Within r²SCAN+rVV10, acetic acid adsorbed on Ge(100)-(2×1), with one Cl on each dimer atom (coverage 0.78 × 10¹⁴ cm⁻², molecular state) is found to have a net Bader charge of the adsorbate of 0.00 e and a vacuum level shift upon adsorption of -0.52 eV.

acetic acid adsorbed on α-cristobalite SiO2(101) with 4.9 single silanols per nm² (coverage 0.61 per nm², intact) was studied in r²SCAN+rVV10, where its net Bader charge of the adsorbate equals 0.02 e and its vacuum level shift upon adsorption equals -0.30 eV.